Calculated properties

Ag₃O₄ (space group P2₁/c, no. 14), neutral native O interstitial, supercell of 28 atoms | DFT-PBEsol | maximum host-atom displacement 0.894 Å